compound, symmetry, theory, result
PdNiSb4, P4/mmm, DFT-r2SCAN, volumetric mass density 7.940 g/cm^3; avg. NN distance rNN 2.784 Å; unit cell dimension a 4.570 Å; c-axis length 6.531 Å; mean Ni-site bond distance (CN = 8) 2.771 Å
tetragonal BaMgPH, "P4/nmm, No. 129", DFT-HSE06, volumetric mass density 3.657 g/cm^3; avg. NN distance rNN 2.623 Å; unit cell dimension a 4.311 Å; c-axis length 9.460 Å; mean P-site bond distance (CN = 4) 2.599 Å